First-principles data

Task: estimate the r2SCAN+rVV10 result for a bilayer of GaSe-type GaInSe2 (Se-Ga-In-Se from the bottom) on SnSe2 with its upper layer shifted 1/6 of the cell's long diagonal from AbC CaaC stacking (sites lettered from the bottom, anions in capitals, strained to a common lattice, AbC AbbA is at 1/3) (remark: not checked against measurements).
Answer: energy relative to AbC AbbA stacking 52.51 meV per unit cell, spacing of the atomic planes bounding the van der Waals gap 3.606 Å and Δφ (electrostatic potential in vacuum, above minus below) -229.2 mV

Task: estimate the HSE06+D3(BJ)//r2SCAN+rVV10 result for a 6-atom Mn cluster on monolayer 1T-PtSe2 (unreacted with the surface) (remark: the same calculation in r2SCAN+rVV10 missed its lab check; rests on an intact structure that is metastable against reacting with the surface; the program warned about an electronic state; its magnetic state differs between methods; the flat form isn't level).
Answer: energy of the heaped or upright form relative to the flat-lying form -0.34 eV

Task: estimate the r2SCAN with HSE06 band edges result for a nickel substitutional on aluminum in CuAu-ordered Ga0.5Al0.5As (an ordered alloy, in the growth that favours it most, with chemical potentials relative to the elements of -0.36 eV for Ni and -1.02 eV for Al) (remark: not checked against measurements).
Answer: defect formation energy ΔH_D,q (q = 0, E_F = E_V) 1.52 eV, defect formation energy ΔH_D,q (q = -1, E_F = E_V) 2.21 eV, defect formation energy ΔH_D,q (q = -2, E_F = E_V) 3.79 eV and energy of defect formation with the Fermi level at the gap centre 1.29 eV

Q: What does HSE06 on r2SCAN geometries give for an O atom (bonded to 2 Ga and 1 Zn; 3.67 Å from the defect) at interstitial H (charge -1; as a hydroxyl; nearest metals Ga at 2.4 Å, Ga at 2.5 Å, Ga at 2.6 Å, Ga at 2.8 Å and Zn at 3.0 Å) in amorphous Ga-Zn oxide (Ga:Zn = 2:1) (remark: such values missed their lab check; a learned potential made the glass; metals trap two of the electrons; includes a lasting rearrangement of the glass)?
A: The ¹⁷O NMR quadrupolar coupling parameter C_Q is 6.57 MHz.

Q: What does B2GP-PLYP-D3(BJ)//ωB97X-D3(BJ) give for the gas-phase ion-pair formation e⁻ + La(NH2)(NMe2)2 → La(NH2)(NMe2)⁺ + NMe2⁻ + e⁻ (remark: not checked against measurements)?
A: The thermodynamic threshold energy at 0 K is 7.75 eV.

Task: estimate the vdW-DF2 result for N adatom on clean Ru(10-10) (coverage 1.09 per nm²).
Answer: minimum N-Ru distance between adsorbate N and surface Ru 1.94 Å

Task: estimate the DFT (r2SCAN) result for a silicon–zinc defect pair (Si_In–Zn_In) in cubic In2O3 (in its lowest form at each charge) (remark: not checked against measurements).
Answer: lowest principal elastic dipole moment at charge 0 (positive sign: defect expands the lattice) -17.1 eV, second-largest principal component of the elastic dipole tensor for charge state 0 (positive if the defect expands the lattice) -12.1 eV and maximum eigenvalue of the elastic dipole tensor P_ij for q = 0 (positive = expansive) -9.0 eV

Task: estimate the HISS result for a cobalt substitutional on aluminum in AlN (net spin 5 μB at charge +1 and 4 μB at charge 0) (remark: this method missed its lab check).
Answer: transition level ε(0/+) measured from the VBM 0.62 eV and transition level ε(0/+) measured down from the CBM 5.99 eV

Task: estimate the RPBE ΔSCF on r2SCAN+rVV10 geometries result for a C atom (bonded to N and 3 C) of intact adsorbed tBuNH2 on bare (110)-oriented molybdenum surface (coverage 0.89 per nm²) (remark: its lab check passed, but had no case like this).
Answer: C 1s core-level binding energy (CLBE, Fermi-level reference, aligned to one measured peak) 286.64 eV

Q: What does PBE0-D3(BJ)/SMD//B3LYP-D4 with no outer waters and a literature proton hydration energy give for the dissociation of [Ru(C10H12N2O8)(H2O)]⁻ into [Ru(C10H12N2O8)(OH)]²⁻ and H⁺ in water (ligand, in any protonation state: ethylenediaminetetraacetate) (remark: the same calculation in ωB97M-V/SMD missed its lab check; the method's mean absolute error on like measurements is 4.1 log units)?
A: The pKa value at 25 °C is 12.6.

Q: What does r2SCAN ΔSCF give for a lithium–silicon defect pair (Li_Ga–Si_Ga) in monoclinic Ga2O3 (charge -1, on the Ga site with 4 O at 1.84 to 1.87 Å and the Ga site with 6 O at 1.94 to 2.07 Å, atom: O with 1 Si at 1.68 Å and 2 Ga at 2.05 to 2.22 Å, 1.7 Å from the defect) (remark: such values missed their lab check)?
A: The O 1s binding energy shift with respect to the corresponding site in the pristine bulk is 0.18 eV, the ΔE_B(O 1s) relative to the perfect-crystal O site average is 0.28 eV, the initial-state contribution to the O 1s core-level shift relative to the same site in the perfect crystal is -0.12 eV and the final-state relaxation contribution to the O 1s BE shift from the perfect-lattice value at the same site is 0.30 eV.

Q: What does r2SCAN ΔSCF on r2SCAN+rVV10 geometries give for a Cl atom (bonded to Hf, and to Hf of the surface; accepting an H bond from O) of intact adsorbed HfCl4 on surface-hydroxylated m-HfO2(001) (7.6 OH_br/nm²) (coverage 0.95 per nm²) (remark: not checked against measurements; partly dissociated, with a bond stretched by over 18%)?
A: The Cl 2p3/2 binding energy shift relative to Cl bonded to Hf in gas-phase HfCl4 is -2.25 eV, the initial-state term of ΔE_B(Cl 2p3/2) relative to Cl attached to Hf in HfCl4 gas is -0.98 eV and the Cl 2p3/2 core-level shift minus its initial-state part, relative to Cl bonded to Hf in gas-phase HfCl4 is -1.27 eV.

Task: estimate the ωB97M-V/SMD//B3LYP-D4 result for the fourth intermediate in the aqueous cleavage of the Si-O bond of SiF3-OZr(OH)3 (a cluster model of a silicate of Zr) by water (3 further explicit waters, in pure water, associative path; at this point: adduct).
Answer: Wiberg bond order (WBO) of the silicon–oxygen bond to the leaving group 0.43, central Si atomic charge (IAO) 1.94 e and IAO partial charge of the leaving oxygen atom -0.82 e

Q: What does hybrid DFT (HSE06) give for P replacing one Si atom near the interface of the HfO2/Si(001) stack after H addition (0.4 Å into the Si from interface 1, the upper (001) face of Si against HfO2) (remark: one site in one model; the passivant doesn't stay bonded at the defect)?
A: The net spin moment, q = +2 is 0.00 μB.

Q: What does r2SCAN with HSE06 band edges give for a scandium substitutional on hafnium in ordered Hf0.5Zr0.5O2 in P21, no. 4 (an ordered alloy, in the growth that favours it most, with chemical potentials relative to the elements of -8.01 eV for Sc and -9.21 eV for Hf) (remark: not checked against measurements)?
A: The defect formation energy ΔH_D,q (q = +1, E_F = E_V) is 0.70 eV, the defect formation energy ΔH_D,q (q = -1, E_F = E_V) is 2.48 eV and the energy of defect formation with the Fermi level at the gap centre is -0.37 eV.

Q: What does HISS give for O interstitial near the SiO2–Si(111) interface (0.7 Å into the Si from interface 2, bonded to 2 Si at charge 0, bonded to 2 Si at charge -2) (remark: one site in one model; one charge is only metastable; its rebonding leaves an atom further out short of a bond; its depth differs with its charge; the same calculation in HSE06 missed its lab check)?
A: The trap energy E_T − E_V for the -1/-2 transition, referenced to the Si valence band is 1.71 eV.

Task: estimate the ωB97M-V/C-PCM//B3LYP-D4 result for the aqueous cleavage of the Si-Ge bond of Si(OH)-Ge at a corner of a ten-atom cage cut from silicon and capped with H, as on a (111) face, with Si elsewhere (a cluster model of SiGe) by water (3 further explicit waters, in pure water, direct path with no adduct) (remark: this method missed its lab check).
Answer: Gibbs free energy of the reactant complex relative to the separated reactants at 25 °C 15.6 kJ mol⁻¹, Gibbs energy with respect to the infinitely separated reactants of the intermediate with the bond cleaved and a new group attached to the centre at 25 °C 82.6 kJ mol⁻¹, free energy of the hydrogen-transfer transition state TS2 with respect to the isolated reactants at 25 °C 80.0 kJ mol⁻¹ and G(product complex) − G(separated reactants) at 25 °C -33.3 kJ mol⁻¹

Q: What does r2SCAN on HSE06 geometries give for a germanium–magnesium defect pair (Ge_Si–Mg_Si) in β-N4Si3 in P63/m, no. 176 (charge -1, spin 1/2, about Cs symmetry, nucleus: Si with 4 N at 1.72 to 1.73 Å, 1.73 Å from the atom with the most spin)?
A: The Voronoi atomic spin population ρ is 0.002 electrons.

Task: estimate the DFT (r2SCAN) result for an O atom (bonded to 3 Ga at 1.83 to 2.11 Å) in amorphous In-Ga-Zn-O (In:Ga:Zn = 1:4:1) (defect-free, quenched sample 6) (remark: such values missed their lab check; a learned potential made the glass).
Answer: ¹⁷O NMR quadrupolar coupling parameter C_Q 4.03 MHz and EFG asymmetry parameter η 0.21

Task: estimate the r2SCAN+rVV10//rev-vdW-DF2 result for CHC(O)O adsorbed on Pt(111) (remark: the same calculation in rev-vdW-DF2 missed its lab check).
Answer: formation energy w.r.t. CH4(g) + H2O(g) + H2(g) 3.67 eV

Q: What does rev-vdW-DF2 give for the reaction Ni(tmeda)(CH3)Cl* + H* → Ni(tmeda)Cl* + CH4* on Ni(111) (tmeda: tetramethylethylenediamine) (remark: this method puts whole depositions too far uphill)?
A: The ΔE_r (each adsorbed species calculated separately) is -0.78 eV.

Task: estimate the PBEsol ΔSCF on r2SCAN+rVV10 geometries result for a Cl atom (bonded to O and Zn of the surface; accepting an H bond from O) of reacted Cl2 (split into Cl (on Zn) and Cl (on O and Zn)) on hydroxylated wurtzite ZnO(0001) (5.6 bridging OH/nm²) (coverage 0.92 per nm²) (remark: not checked against measurements; the slab has an unscreened polarization field; other products may be lower; less sure, as electrons probably drifted into a level that the hole pulls down).
Answer: chemical shift ΔE_b of the chlorine 2p3/2 binding energy relative to chlorine bonded to chlorine in Cl2 vapour -4.03 eV

Task: estimate the RPBE//r2SCAN+rVV10 result for the reaction OH* + H* → O* + H2(g) (elimination from an adsorbed fragment; the group's H leaves with the other site's H) at two neighbouring top atoms (In-OH and In-H) on InN(0001) surface with spectator H adatoms away from the reaction site (H on three top atoms in four, 1.30 nm² cell) (remark: not checked against measurements; the surface rearranged as it relaxed).
Answer: ΔE‡ 1.28 eV and reverse barrier from the adsorbed products 0.50 eV

Q: What does DFT (PBEsol) give for the band of the Hf-O stretch of OH bonded to Al and Hf (mixed with the Al-O stretch of OH bonded to Al and Hf; one mode per cell) at the reacting site after the step Hf-O-H* + AlMe3 → Hf-O-AlMe2* + CH4 (earlier: HfCl4 binds at O-H and loses Cl as HCl, then H2O replaces the grafted group's Cl with OH, releasing HCl (three times)) on SiO2(101) (α-cristobalite, 4.9 single silanols/nm²) (1.6 nm² cell) (remark: the product may have lower forms)?
A: The d_avg of the bonds involved in the stretching mode is 2.075 Å.